Calculated properties

Q: What does r²SCAN+rVV10 give for a surface W atom (bonded to H and 10 W, and to C of the adsorbate; level with the adsorbate-free surface's top heavy atom) beside intact adsorbed butanal on bare (110)-oriented tungsten surface (coverage = 0.88/nm2)?
A: The W–H bond length is 2.08 Å, the shortest W–W bond length is 2.64 Å, the max. W-W bond distance is 3.36 Å and the tungsten–carbon bond distance to the adsorbate is 2.24 Å.